With r²SCAN with HSE06 band edges, we obtain for F at the Se position in HgBeSe2 [Pna21, No. 33] (4a (0.05, 0.6, 0.67)) a charge-state transition level (+1/-1) referenced to the VBM of 1.20 eV and a charge-state transition level (+1/-1) under the CBM of 0.72 eV.

Calculations on Mg at the In position in CdInSbTe [R3m, No. 160] (at the chemical potential limit most favorable to the defect) with r²SCAN+rVV10 with HSE06 band edges yield a ΔH_f (E_F = E_VBM + E_g/2) of 0.69 eV.

With HSE06, we obtain for a H interstitial defect in BaZnAsF [P4/nmm, No. 129] a charge-state transition level (+1/0) referenced to the VBM of 0.99 eV and a donor ionization energy (+1/0) of 0.01 eV.

Calculations on a dilute P solute in HfTe5 [Cmcm] with r²SCAN+rVV10 (remark: it replaces Te; with a chemical potential of -0.03 eV for the replaced atom) yield a solution energy relative to the elemental solute of 0.58 eV.

Calculations on a (001) slab of MgSnP2 [I-42d, No. 122] (top layer a half layer of P, then MgSn) with r2SCAN yield a surface energy γ of 0.86 J m⁻².

Calculations on a self-trapped electron polaron in C13H8AgF3N2O3S2 [P-1, No. 2] with r²SCAN+rVV10 (remark: the carrier may be free) yield a trapping energy of 0.21 eV, an energy level below the conduction band minimum of 0.47 eV and a lattice deformation energy of 0.26 eV.

Calculations on silicon ditelluride [P21/c, No. 14] with r²SCAN+rVV10 yield an E_exf of 17.9 meV/Å^2, an E_exf per atom of 92 meV per atom and a monolayer IP of 5.41 eV.

Calculations on a (011) slab of SrAuZn2Al [Imm2, No. 44] (top layer Sr, then Al) with r2SCAN yield a work function φ of 2.33 eV.

With r2SCAN, we obtain for a self-trapped electron polaron in Sr2Sc2(B2O5)(BO3)2 [P-1, No. 2] a trapping energy of 1.02 eV, an energy level below the conduction band minimum of 2.25 eV and a lattice deformation energy of 1.23 eV.

Calculations on F at the Se position in rocksalt barium monoselenide [Fm-3m, No. 225] (at the chemical potential limit most favorable to the defect) with r²SCAN+rVV10 with HSE06 band edges yield a ΔE_f(q = +1) with the Fermi energy at the VBM of -1.74 eV and a ΔE_f(q = 0) with the Fermi energy at the VBM of 1.03 eV.

Calculations on interstitial Se in CdSc2Se4 [Fd-3m] with r²SCAN+rVV10 with HSE06 band edges yield a number of unpaired spins in charge state +1 of 1 and a number of unpaired spins in charge state 0 of 0.00.

Calculations on P at the C position in tetraboron carbide [Cm, No. 8] (2a position (0.2, 0, 0.99), optimal growth conditions for forming this defect) with r²SCAN with HSE06 band edges yield a ΔH_f (E_F = E_VBM + E_g/2) of 2.53 eV.

With r2SCAN, we obtain for a (111) slab of B2 YZn (top layer a half layer of Zn, then Y) a work function φ of 3.21 eV.

With r2SCAN, we obtain for a (011) slab of Y3Pt2Ga9 [Immm, No. 71] (top layer a half layer of Ga, then Ga and Y) a Ga surface-atom displacement along the outward normal, referenced to the slab center of -0.39 Å.

With HSE06, we obtain for an As vacancy defect in CuAu-ordered GaAlAs2 [P-4m2, No. 115] a photoluminescence linewidth at 300 K for recombination of a valence-band hole with the defect in charge state 0 of 0.36 eV.

With HSE06, we obtain for interstitial Cu in SiO2 [C2221] a charge-state transition level (+2/+1) referenced to the VBM of 1.09 eV, a charge-state transition level (+2/+1) under the CBM of 6.40 eV, a charge-state transition level (+1/0) referenced to the VBM of 5.42 eV, a donor ionization energy (+1/0) of 2.07 eV, an acceptor ionization energy (0/-1) of 6.21 eV and a charge-state transition level (0/-1) under the CBM of 1.28 eV.

Calculations on W at the Ta position in scandium orthotantalate [Pnc2, No. 30] with r²SCAN with HSE06 band edges (remark: further charges may be stable) yield a number of unpaired spins in charge state +1 of 0.00, a number of unpaired spins in charge state 0 of 1, a number of unpaired spins in charge state -1 of 2 and a number of unpaired spins in charge state -2 of 3.

With r2SCAN, we obtain for a (101) slab of Au2Be [I4/mmm, No. 139] (top layer a half layer of Be, then Au) a Be surface-atom displacement along the outward normal, referenced to the slab center of -0.43 Å.

Calculations on F at the Te position in Cu2Al2TeSe3 [C2, No. 5] (at the chemical potential limit most favorable to the defect) with r²SCAN with HSE06 band edges yield a ΔE_f(q = +1) with the Fermi energy at the VBM of 1.19 eV and a ΔE_f(q = -1) with the Fermi energy at the VBM of 4.28 eV.

With r²SCAN with HSE06 band edges, we obtain for an Al-on-Li antisite in K2LiAlP2 [Ibam, No. 72] (at the chemical potential limit most favorable to the defect) a ΔE_f(q = +2) with the Fermi energy at the VBM of -1.76 eV, a ΔE_f(q = +1) with the Fermi energy at the VBM of 0.10 eV and a ΔE_f(q = 0) with the Fermi energy at the VBM of 2.42 eV.

With r2SCAN, we obtain for a (041) slab of Ru5Si3 [Pbam, No. 55] (top layer Ru2Si, then RuSi) a surface energy γ of 2.18 J m⁻².

Calculations on a Ca vacancy defect in olivine-type dicalcium germanate (4a (0, 0, 0)) with r²SCAN with HSE06 band edges (remark: further charges may be stable) yield a ZPL of the conduction-band-to-defect transition (initial charge state -1) of 3.06 eV, a relaxation energy for electron capture in charge state -1 of 1.17 eV, a mean phonon energy ħω for electron capture at q = -1 of 57 meV, a HR factor S, lower limit (e⁻ capture, charge state -1) of 20.7, a classical barrier height E_b for radiationless electron capture at defect charge -1 of 0.76 eV and a peak photon energy emitted if electron capture by the -1 charge state is radiative of 1.89 eV.

With r2SCAN, we obtain for a (20-1) slab of Ca2Cu2Al3 [C2/m, No. 12] (top layer a half layer of Ca, then Al) a Ca surface-atom displacement along the outward normal, referenced to the slab center of -0.12 Å.

With r2SCAN, we obtain for Hf at the Al position complexed with Si at the Al position in rhombohedral lanthanum aluminum oxide [R-3c, No. 167] a pair binding energy (energy released on pairing) for (Hf_Al-Si_Al)^{+2} formed from Hf_Al^{+1} + Si_Al^{+1} of -0.01 eV.